When a P(O) center in ZnGaInO₄ [No. 10] (Ga and Zn ordered in rows, charge 0, spin 1/2, on the O site with 2 Ga and 2 Zn at a mean 2.03 Å, about Cs symmetry, nucleus: In with 6 O at 2.13 to 2.24 Å, 3.44 Å from the atom with the most spin) is calculated with HSE06 (remark: this charge is never the stable one), the quadrupolar coupling constant C_Q of ¹¹⁵In is 170 MHz, the η is 0.80, the local spin population from Voronoi analysis is 0.001 electrons, the integrated s spin density inside the atomic PAW sphere is -0.001 electrons and the spin-up minus spin-down p occupation in the atom's PAW sphere is -0.001 electrons.
When the (Oᵢ–Oᵢ) defect complex in bixbyite In₂O₃ [No. 206] (charge +1, spin 1/2, about C1 symmetry, nucleus: In with 6 O at 2.11 to 2.24 Å, 4.63 Å from the atom with the most spin) is calculated with DD-PBE0 on HSE06 geometries, the quadrupolar coupling constant C_Q of ¹¹⁵In is 143 MHz and the local spin population from Voronoi analysis is 0.000 electrons.